Computed values

* wurtzite gallium(III) phosphide: PBE+SOC energy relative to the zinc blende structure 9.26 meV/atom